DFT results

Calculations on Be5Te3Se2 (space group C2, monoclinic) (temperature: 300) with Boltzmann equation in r2SCAN yield a mean phonon thermal conductivity at room temperature calculated with the r2SCAN functional of 35.7 W/(m K), a smallest principal value of the lattice thermal conductivity tensor at room temperature from the Boltzmann transport equation with r²SCAN of 34.31 W/(m K), a max/min LTC anisotropy at room temperature (DFT-r2SCAN + BTE) of 1.10, a ⟨Γ/ω⟩ (phonon BTE, r2SCAN, 300 K) of 0.28 % and a fractional contribution of intermode tunnelling to κ_ph at room temperature from the phonon Boltzmann equation in r2SCAN of 0.29 %.
Calculations on Mg2HgZn2Se5 (space group C2, monoclinic) (temperature: 300) with Boltzmann equation in r2SCAN yield a mean phonon thermal conductivity at room temperature calculated with the r2SCAN functional of 2.65 W/(m K), a smallest principal value of the lattice thermal conductivity tensor at room temperature from the Boltzmann transport equation with r²SCAN of 2.48 W/(m K), a max/min LTC anisotropy at room temperature (DFT-r2SCAN + BTE) of 1.14, a ⟨Γ/ω⟩ (phonon BTE, r2SCAN, 300 K) of 1.70 % and a fractional contribution of intermode tunnelling to κ_ph at room temperature from the phonon Boltzmann equation in r2SCAN of 4.03 %.
Calculations on Bi3InTa4O16 (space group P2, monoclinic) (temperature: 300) with Boltzmann equation in r2SCAN yield a mean phonon thermal conductivity at room temperature calculated with the r2SCAN functional of 1.99 W/(m K), a smallest principal value of the lattice thermal conductivity tensor at room temperature from the Boltzmann transport equation with r²SCAN of 1.67 W/(m K), a max/min LTC anisotropy at room temperature (DFT-r2SCAN + BTE) of 1.52, a ⟨Γ/ω⟩ (phonon BTE, r2SCAN, 300 K) of 3.23 % and a fractional contribution of intermode tunnelling to κ_ph at room temperature from the phonon Boltzmann equation in r2SCAN of 28.49 %.
Calculations on Mg4CdSe5 (space group Cmc2_1, orthorhombic) (temperature: 300) with Boltzmann equation in r2SCAN yield a mean phonon thermal conductivity at room temperature calculated with the r2SCAN functional of 6.2 W/(m K), a smallest principal value of the lattice thermal conductivity tensor at room temperature from the Boltzmann transport equation with r²SCAN of 4.89 W/(m K), a max/min LTC anisotropy at room temperature (DFT-r2SCAN + BTE) of 1.60, a ⟨Γ/ω⟩ (phonon BTE, r2SCAN, 300 K) of 0.94 % and a fractional contribution of intermode tunnelling to κ_ph at room temperature from the phonon Boltzmann equation in r2SCAN of 3.09 %.
Calculations on GaVO4 (space group Cmcm, orthorhombic) (temperature: 300) with Boltzmann equation in r2SCAN yield a mean phonon thermal conductivity at room temperature calculated with the r2SCAN functional of 12.7 W/(m K), a smallest principal value of the lattice thermal conductivity tensor at room temperature from the Boltzmann transport equation with r²SCAN of 11.08 W/(m K), a max/min LTC anisotropy at room temperature (DFT-r2SCAN + BTE) of 1.37, a ⟨Γ/ω⟩ (phonon BTE, r2SCAN, 300 K) of 1.64 % and a fractional contribution of intermode tunnelling to κ_ph at room temperature from the phonon Boltzmann equation in r2SCAN of 2.72 %.
Calculations on Ba4Ta2O9 (space group P321, trigonal) (temperature: 300) with Boltzmann equation in r2SCAN yield a mean phonon thermal conductivity at room temperature calculated with the r2SCAN functional of 1.4 W/(m K), a smallest principal value of the lattice thermal conductivity tensor at room temperature from the Boltzmann transport equation with r²SCAN of 1.36 W/(m K), a max/min LTC anisotropy at room temperature (DFT-r2SCAN + BTE) of 1.10, a ⟨Γ/ω⟩ (phonon BTE, r2SCAN, 300 K) of 3.96 % and a fractional contribution of intermode tunnelling to κ_ph at room temperature from the phonon Boltzmann equation in r2SCAN of 30.27 %.